DFT results

According to r²SCAN, neutral Al on the Cu site in monoclinic CuAl3 (C2/m, no. 12) (48-atom simulation cell) has a mean outward NN displacement Δr around the defect of 0.043 Å and a maximum host-atom displacement Δr_max of 0.070 Å. At the PBEsol level, the rhombohedral Mg4GaBi(11-20) surface (R-3m, no. 166) (9.3 Å thin film) shows a workfunction of 3.66 eV. At the HSE06@PBE level, the (010) surface of AgTlSe (Pnma) (4.7 Å film) shows an ionisation energy of 4.57 eV. According to PBEsol, the orthorhombic Ti2IrCo2Al(010) surface (Amm2, no. 38) (3.8 Å thin film) has a workfunction of 4.14 eV. According to PBE0@PBE, a two-dimensional (2D) nanosheet of 3R-MoSe2 (number of layers: 2) (remark: doubtful) has a conduction band minimum below the vacuum level of 3.34 eV. According to PBEsol, O-site N (next to 2 La, 2 Lu and 1 Y) in monoclinic La2YLuO6 (Pm, no. 6) (site fraction 1/24) has a net magnetic moment of the simulation cell (spin only) of 1 Bohr magnetons and a maximum site-projected spin moment of 0.806 Bohr magnetons. According to PET-MAD-S 1.6 (machine-learned potential), tetragonal W5Ge2Si8 (I4mm, no. 107) has a Hill shear modulus of 169.7 GPa, an isotropic Young's modulus in the Voigt–Reuss–Hill (VRH) scheme of 394.5 GPa, an elastic tensor component C11 of 363.6 GPa, an elastic tensor component C12 of 111.3 GPa, an elastic tensor component C13 of 86.64 GPa and an elastic tensor component C33 of 463.4 GPa. According to PBEsol, a neutral Cd vacancy defect (next to 3 Se and 1 Te) in trigonal Cd2SeTe (P3m1, no. 156) (36-atom cell, chemical potentials of the pure elements) has an E_form of 2.57 eV. According to PW91, InGaAl2N4 (Pm) (remark: doubtful: it includes the strain energy of another functional's geometry) has an energy of mixing ΔE_mix (reference states: InAlN2 and GaAlN2, both in space group Pmn21) of 19.52 meV per atom. At the PBEsol level, the (110) surface of InAlN2 (I-42d) (6.6 Å film) shows a surface energy σ of 1.92 J/m². According to BLYP, the tetragonal RuCuAl2(110) surface (P4/mmm, no. 123) (4.3 Å thin film) (remark: doubtful: it includes the strain energy of another functional's geometry) has a surface energy σ of 1.18 J/m². According to vdW-DF-C09, the monoclinic Pt3Pd2(100) surface (C2/m, no. 12) (12.0 Å thin film) has a workfunction of 5.30 eV. At the PBEsol level, monoclinic Cd3HgTeS3 (Cm, no. 8) shows an average distance between Te and its 4 nearest neighbours of 2.751 Å and an average distance between S and its 4 nearest neighbours of 2.560 Å. According to vdW-DF, the ilmenite-type LiNbO3(0001) surface (R-3, no. 148) (13.9 Å thin film) (remark: doubtful: it includes the strain energy of another functional's geometry) has a surface energy σ of 0.51 J/m². According to LDA, In-site Ge (site 1 of 2) in monoclinic InGaAlN3 (Cm, no. 8) (site fraction 1/6) has a theoretical width of the largest electronic gap close to EF of 1.270 eV and a theoretical energy of the lowest unoccupied state relative to the highest occupied state of 0.000 eV. According to PBEsol, a neutral Al vacancy defect in rhombohedral Sc2GaAlO6 (R3, no. 146) (40-atom cell, chemical potentials of the pure elements) has an E_form of 12.57 eV. At the HSE06@PBE level, the (100) surface of InAl2PAs2 (I-4m2) (4.1 Å film) shows a theoretical energy gap of 2.23 eV. At the LDA level, trigonal HfSiC2 (P3m1, no. 156) (remark: doubtful) shows a static k value of 18.1. According to SCAN, the orthorhombic GaAl2As3(010) surface (Imm2, no. 44) (18.3 Å thin film) has an ionisation energy of 5.39 eV. According to PBEsol, Ge (I41/amd) (under +0.5% of biaxial strain in the (001) plane) has a density of electronic states g(E) within roughly 0.4 eV on either side of the Fermi level of 0.037 states/eV per atom. According to PBEsol, a sheet of GeSb2Se2Te2 (R3m) (2 layers) (remark: doubtful) has a workfunction of 4.25 eV. At the EAM (force field) level, the orthorhombic WMo4(010) surface (Fmmm, no. 69) (8.9 Å thin film) shows a surface energy σ of 2.24 J/m². At the r²SCAN level, the fcc Ir(110) surface (Fm-3m, no. 225) (16.3 Å thin film) shows a workfunction of 4.95 eV. When the (110) surface of Ir (Fm-3m) is measured, the work function is 5.42 eV (fcc, single crystal, (110) face, field emission retarding potential). At the MS2 level, tetragonal YCuAs2 (P4/nmm, no. 129) shows a density of electronic states g(E) within roughly 0.4 eV on either side of the Fermi level of 0.222 states/eV per atom.